Simulation summary

N2H4 adsorbed on bare monoclinic ZrO2(-111) (coverage 0.75 per nm², intact) was studied in r2SCAN+rVV10, where its d_min(N_ads-Zr_surf) equals 2.48 Å, its smallest H-acceptor separation among adsorbate-donated N-H···O hydrogen bonds equals 1.88 Å, its largest change in N–H bond distance upon adsorption equals 0.028 Å and its largest change in N-N bond length on adsorption equals 0.019 Å.